First-principles data

Formula, Symmetry, Method, Result
monoclinic C5H4NBr3, "C2/m, No. 12", r²SCAN+rVV10, mean Bader atomic volume of carbon 9.8 Å3; mean Bader atomic volume of hydrogen 5.4 Å3; mean Bader atomic volume of nitrogen 14.2 Å3; mean Bader atomic volume of bromine 38.1 Å3
monoclinic GaGeBr5, "Cc, No. 9", r²SCAN+rVV10, mean Bader atomic volume of gallium 13.0 Å3; mean Bader atomic volume of germanium 21.1 Å3; mean Bader atomic volume of bromine 38.3 Å3
tetragonal Sr2AgBi, "P4/mmm, No. 123", r²SCAN+rVV10, mean Bader atomic volume of strontium 21.1 Å3; mean Bader atomic volume of silver 37.2 Å3; mean Bader atomic volume of bismuth 47.4 Å3
orthorhombic Pd2PtAg5, "Pbam, No. 55", r2SCAN, mean Bader atomic volume of palladium 16.6 Å3; mean Bader atomic volume of platinum 18.7 Å3; mean Bader atomic volume of silver 15.7 Å3
tetragonal Na3AuO2, "P42/mnm, No. 136", r2SCAN, mean Bader atomic volume of sodium 9.5 Å3; mean Bader atomic volume of gold 39.4 Å3; mean Bader atomic volume of oxygen 17.5 Å3
tetragonal Y2TiRh4As3, "P-4m2, No. 115", r2SCAN, mean Bader atomic volume of yttrium 15.1 Å3; mean Bader atomic volume of titanium 10.8 Å3; mean Bader atomic volume of rhodium 19.6 Å3; mean Bader atomic volume of arsenic 18.5 Å3
orthorhombic ordered Sr0.75Ca0.25O, "Cmmm, No. 65", r2SCAN, mean Bader atomic volume of strontium 16.6 Å3; mean Bader atomic volume of calcium 12.6 Å3; mean Bader atomic volume of oxygen 17.0 Å3
Sc2MgSn2, P4/mbm, r2SCAN, mean Bader atomic volume of scandium 13.9 Å3; mean Bader atomic volume of magnesium 10.2 Å3; mean Bader atomic volume of tin 39.3 Å3
monoclinic Na3InAs2, "P21/c, No. 14", r2SCAN, mean Bader atomic volume of sodium 10.3 Å3; mean Bader atomic volume of indium 24.2 Å3; mean Bader atomic volume of arsenic 43.6 Å3
hexagonal Cs3Mo2Br9, "P63/mmc, No. 194", r²SCAN+U+rVV10, mean Bader atomic volume of cesium 37.5 Å3; mean Bader atomic volume of molybdenum 15.1 Å3; mean Bader atomic volume of bromine 36.2 Å3
orthorhombic ordered Hf0.5Ti0.5TaB2, "Pmm2, No. 25", r2SCAN, mean Bader atomic volume of hafnium 13.5 Å3; mean Bader atomic volume of titanium 10.1 Å3; mean Bader atomic volume of tantalum 13.2 Å3; mean Bader atomic volume of boron 10.5 Å3
rhombohedral Cs3K3PbI8, "R-3m, No. 166", r²SCAN+rVV10, mean Bader atomic volume of cesium 41.1 Å3; mean Bader atomic volume of potassium 23.3 Å3; mean Bader atomic volume of lead 27.4 Å3; mean Bader atomic volume of iodine 59.4 Å3
C10H9BrO3, P21, r²SCAN+rVV10, mean Bader atomic volume of carbon 9.6 Å3; mean Bader atomic volume of hydrogen 6.5 Å3; mean Bader atomic volume of oxygen 16.0 Å3; mean Bader atomic volume of bromine 35.7 Å3
trigonal PaNpVO6, "P-31c, No. 163", r²SCAN+U, mean Bader atomic volume of protactinium 15.8 Å3; mean Bader atomic volume of neptunium 17.0 Å3; mean Bader atomic volume of vanadium 7.9 Å3; mean Bader atomic volume of oxygen 13.9 Å3
rhombohedral Ca2MgAl3, "R-3m, No. 166", r2SCAN, mean Bader atomic volume of calcium 15.4 Å3; mean Bader atomic volume of magnesium 8.9 Å3; mean Bader atomic volume of aluminum 32.0 Å3
tetragonal HgCd2F6, "P42/mnm, No. 136", r2SCAN, mean Bader atomic volume of mercury 18.7 Å3; mean Bader atomic volume of cadmium 14.7 Å3; mean Bader atomic volume of fluorine 15.6 Å3